Computed values

Q: What does r2SCAN give for sodium scandium selenide (NaScSe2) in R-3m?
A: The ρ_calc is 4.10 g/cc, the energy relative to the most stable decomposition products is -138 meV/atom and the cohesive energy per atom is 4.39 eV/atom.

Task: estimate the r2SCAN result for PbO in Cmcm.
Answer: ρ_calc 8.02 g/cc, energy relative to the most stable decomposition products 11 meV/atom and cohesive energy per atom 4.04 eV/atom
In experiments on PbO (phase not stated), the density is 9.53 g/cm³ (specific gravity; yellow lead oxide, sold as litharge) and the cohesive energy is 661.5 kJ/mol (298.15 K, atomisation enthalpy at 298 K).

Q: What does r2SCAN+rVV10 give for yttrium tin fluoride (YSnF7) in P21?
A: The ρ_calc is 4.34 g/cc, the energy relative to the most stable decomposition products is 10 meV/atom and the cohesive energy per atom is 5.07 eV/atom.

Q: What does PBEsol give for V12ReOs3 intermetallic in Pm-3m?
A: The ρ_calc is 10.87 g/cc, the energy relative to the most stable decomposition products is -1 meV/atom and the density of states at the Fermi energy is 0.56 per eV per atom.

Q: What does r2SCAN give for gallium aluminum nitride (Ga2AlN3) in Imm2?
A: The ρ_calc is 5.22 g/cc, the energy relative to the most stable decomposition products is 13 meV/atom and the cohesive energy per atom is 4.91 eV/atom.

Q: What does r2SCAN give for ruthenium rhodium boride (Ru7RhB16) in Imm2?
A: The ρ_calc is 7.57 g/cc, the energy relative to the most stable decomposition products is 26 meV/atom, the cohesive energy per atom is 6.47 eV/atom and the density of states at the Fermi energy is 0.25 per eV per atom.

Task: estimate the r2SCAN result for TiAs2O7 (titanium pyroarsenate) in C2.
Answer: ρ_calc 4.05 g/cc and cohesive energy per atom 4.92 eV/atom

Q: What does r2SCAN give for VRuPd intermetallic in P4/nmm?
A: The ρ_calc is 10.23 g/cc, the energy relative to the most stable decomposition products is 135 meV/atom, the cohesive energy per atom is 5.18 eV/atom and the density of states at the Fermi energy is 1.01 per eV per atom.

Q: What does r2SCAN give for Ti5CN4 in I4/m?
A: The ρ_calc is 5.32 g/cc, the energy relative to the most stable decomposition products is 1 meV/atom, the cohesive energy per atom is 6.79 eV/atom and the density of states at the Fermi energy is 0.38 per eV per atom.

Task: estimate the r2SCAN result for Sr2Pt(OH)2S2 in P21/c.
Answer: ρ_calc 5.03 g/cc, energy relative to the most stable decomposition products 62 meV/atom and cohesive energy per atom 4.54 eV/atom

Q: What does r2SCAN give for Ga7BN8 in Cm?
A: The ρ_calc is 5.98 g/cc, the energy relative to the most stable decomposition products is 136 meV/atom and the cohesive energy per atom is 4.63 eV/atom.

Q: What does r2SCAN+D4 give for scandium iridium telluride (ScIrTe4) in P2/m?
A: The ρ_calc is 7.59 g/cc, the energy relative to the most stable decomposition products is 165 meV/atom and the density of states at the Fermi energy is 0.52 per eV per atom.